{"formula": "hexagonal diamond silicon", "case": "(10-10)-plane biaxial strain: +1%", "xc": "PET-OMAD-S (machine-learned potential)", "E_strained − E_unstrained [meV per atom]": 2.254, "average in-plane stress (σxx + σyy)/2 (tensile > 0) [GPa]": 1.783}
{"formula": "Mg2CdZnS4", "sg": "I-42m", "case": "+2.4% (001) biaxial strain, out-of-plane dimension fixed", "xc": "LDA", "E_strained − E_unstrained [meV per atom]": 10.71, "average in-plane stress (σxx + σyy)/2 (tensile > 0) [GPa]": 3.109}
{"formula": "phosphorus", "case": "sheet, under an in-plane biaxial strain of +1.6%", "xc": "PBE", "E_strained − E_unstrained [meV per atom]": 4.598, "average in-plane stress (tensile positive) [N/m]": 1.192}
{"formula": "Pb3Ti2SnO9", "sg": "Pm", "case": "-0.8% uniaxial strain along [010]", "xc": "MACE-MPA-0 (machine-learned potential)", "E_strained − E_unstrained [meV per atom]": 0.334, "longitudinal stress in uniaxial tension (+) or compression (−) [GPa]": -0.902}
{"formula": "wurtzite cadmium sulfide", "sg": "P6_3mc", "case": "+1.5% (0001) biaxial strain, out-of-plane dimension fixed", "xc": "PBE", "E_strained − E_unstrained [meV per atom]": 4.331, "average in-plane stress (σxx + σyy)/2 (tensile > 0) [GPa]": 1.718}
{"formula": "HfTiO4", "sg": "Pc", "case": "+3.6% uniaxial strain along [010]", "xc": "MACE-MPA-0 (machine-learned potential)", "E_strained − E_unstrained [meV per atom]": 8.295, "longitudinal stress in uniaxial tension (+) or compression (−) [GPa]": 6.156}
{"formula": "WMoCo6", "sg": "P-6m2", "case": "under uniaxial strain of +2% in the [0001] direction, other dimensions fixed", "xc": "PET-OMat-S (machine-learned potential)", "E_strained − E_unstrained [meV per atom]": 6.178, "longitudinal stress in uniaxial tension (+) or compression (−) [GPa]": 8.397}
{"formula": "rock salt lanthanum monosulfide", "sg": "Fm-3m", "case": "(001)-plane biaxial strain: -1%", "xc": "PET-OMat-S (machine-learned potential)", "E_strained − E_unstrained [meV per atom]": 3.208, "average in-plane stress (σxx + σyy)/2 (tensile > 0) [GPa]": -2.086}
{"formula": "Ga3AlAs4", "sg": "R3m", "case": "under uniaxial strain of +2% in the [1-100] direction, other dimensions fixed", "xc": "PET-MAD-S 1.6 (machine-learned potential)", "E_strained − E_unstrained [meV per atom]": 3.544, "longitudinal stress in uniaxial tension (+) or compression (−) [GPa]": 2.435}
{"formula": "bismuth telluride", "case": "sheet, under an in-plane biaxial strain of +1.5%", "xc": "LDA", "E_strained − E_unstrained [meV per atom]": 3.502, "average in-plane stress (tensile positive) [N/m]": 1.105}
{"formula": "Sn2GeSi", "sg": "R3m", "case": "(0001)-plane biaxial strain: +3.6%", "xc": "PET-OMat-S (machine-learned potential)", "E_strained − E_unstrained [meV per atom]": 24.16, "average in-plane stress (σxx + σyy)/2 (tensile > 0) [GPa]": 3.481}
{"formula": "anatase TiO2", "sg": "I41/amd", "case": "+2.4% biaxial strain in the (001) plane", "xc": "Buckingham (force field)", "E_strained − E_unstrained [meV per atom]": 16.45, "average in-plane stress (σxx + σyy)/2 (tensile > 0) [GPa]": 9.341}